First-principles data

With PBEsol, we obtain for Cd_Al in MgAlB4 (space group Immm, no. 71) (site fraction 1/4) a substitution energy E_sub of 2.16 eV. Calculations on a freestanding sheet of B4P3N with PBE (remark: doubtful: the cell and its end members may not have kept one structure) yield an alloy formation energy referenced to the corresponding BN and BP sheets of 259.1 meV/atom. Calculations on the (001) surface of C11b NbSi2 (space group I4/mmm) (8.2 Å film) with PBEsol yield an electronic DOS in a window of about ±0.2 eV centered on the Fermi energy of 0.372 states/eV per atom. With r²SCAN+D3(BJ), we obtain for P_S (site 1 of 7) in ordered W0.5Mo0.5S1.75Te0.25 (space group P3m1, no. 156) (site fraction 1/21) a length of lattice vector a of 3.219 angstrom, a length of lattice vector c of 24.91 angstrom, a ⟨d⟩ from the doped site to its 3 NNs of 2.411 angstrom and a relative change in volume per atom of -0.561 %. With PET-MAD-S 1.6 (machine-learned potential), we obtain for BaPb3 (space group R-3m, no. 166) an average volume per atom of 34.3 Å³ per atom. Calculations on a (001)-oriented ReSTe surface (space group F-43m, no. 216) (d_slab = 10.2 Å) with PET-MAD-S 1.6 (machine-learned potential) yield an E_surf of 0.59 J/m2. Calculations on a (11-20)-oriented NbSiC2 surface (space group P3m1, no. 156) (d_slab = 4.8 Å) with SevenNet-l3i5 (machine-learned potential) yield an E_surf of 1.65 J/m2. With WC, we obtain for NbTiO4 (space group P4/mmm, no. 123) a magnetic moment of 0.16 μ_B/atom. With LDA, we obtain for a freestanding sheet of Sb2Te3 (space group R-3m, no. 166) (number of layers: 1) an EA of 4.23 eV. With PBEsol, we obtain for a freestanding sheet of NbSSe (remark: doubtful) a vacuum work function of 5.88 eV. With PBEsol, we obtain for a (0001)-oriented ilmenite LiNbO3 surface (d_slab = 18.9 Å) an IP of 6.75 eV. Calculations on a (11-20)-oriented Pb4GeSeTe4 surface (space group R3m, no. 160) (d_slab = 4.4 Å) with PBE yield an EA of 3.66 eV. With PBEsol, we obtain for H_i× in Al6N5P (space group P3m1, no. 156) (36-atom supercell) a largest displacement of a host atom of 0.560 angstrom. Calculations on the (0001) surface of alpha-quartz SiO2 (space group P3221) (5.5 Å film) with r2SCAN yield an E_surf of 2.58 J/m2. Experimentally, SiO2 (quartz, P3121) has a mean surface energy of 0.78 J/m² (powder). Calculations on the (0001) surface of Fe3Ni2 (space group R-3m) (12.1 Å film) with EAM (force field) yield an E_surf of 1.86 J/m2. With PBE, we obtain for a (11-20)-oriented HgIn surface (space group R-3m, no. 166) (d_slab = 7.4 Å) a mean nearest-neighbour (NN) spacing of 3.083 angstrom, a slab thickness between the outermost nuclei of 5.762 angstrom and a shortest interatomic distance of 3.069 angstrom.